Simulation summary

We ran PBE on NbN on six monolayers of AlN on GaN strained by −1%, with In in channel monolayer 4 (remark: planes in order from the GaN) and found that its mean barrier height is 1.73 eV, its least buckling of a nitride plane is 0.59 Å and its depth of the electron gas is 8.10 Å.